First-principles data

Crystal	Case	Theory	Remark	Result
a-HfO2 (6.7 OH/nm²)	tetrakis(dimethylamido)hafnium adsorbed on a full inhibitor layer of dichlorodimethylsilane (bound by SiMe2Cl2 + H* → SiC2H6Cl* + HCl; 3.3 per nm²), supercell area of 1.19 nm²	rev-vdW-DF2//r²SCAN+rVV10	not checked against measurements; one patch of a glass that a learned potential made	adsorption energy of the intact molecule, negative when bound -0.57 eV
TiN (100), bare	reaction Mo(CO)6 → MoC6O6* (in which its C bonds to the surface's N), supercell area of 1.16 nm²	RPBE//r²SCAN+rVV10	not checked against measurements	reaction energy to the adsorbed products, relative to the separated reactants 0.98 eV